At the r²SCAN level, Rb3Sc(BO3)2 (space group Fd-3m) shows a shear modulus of 27 GPa and a Young's modulus of 70 GPa. According to r2SCANh, Na2LiAgAu2Se3 (space group C2/m) has a calculated E_gap of 2.74 eV. According to HSE06+D3, (NO)(PF6) (nitrosonium hexafluorophosphate) (space group P1) has a V/N of 12.4 Å^3/atom. According to PBEsol, Ba4Zn4Sn19 (space group I-43m) (temperature: 300) has a κL along the c axis at 300 K from the phonon BTE with PBEsol of 0.44 W m⁻¹ K⁻¹. According to strained cells' levels (r2SCAN, without spin-orbit coupling), LiMg2InSb4 (space group Pc) (temperature: 600, bands: hse06, carriers: holes, doping: 19) has a deformation potential E_def of the valence band of 1.1 eV. According to Boltzmann equation in the hybrid HSE06, Sr3IrO6 (space group P21/c) (remark: without scattering by spins) has a ratio of maximum to minimum directional lattice thermal conductivity at 300 K from the Boltzmann transport equation with HSE06 of 1.19, a HSE06 Boltzmann-transport lattice thermal conductivity κl along the poorest-conducting direction at 300 K of 1.79 W m⁻¹ K⁻¹ and a κl,avg (HSE06, T = 300 K) of 1.95 W m⁻¹ K⁻¹. According to r2SCAN+U, TiV2O7 (space group C2) has a V/N of 12.0 Å^3/atom. At the r2SCAN+rVV10 level, Cd8SbAsP2I4 (space group P1) shows a bulk modulus B of 31 GPa.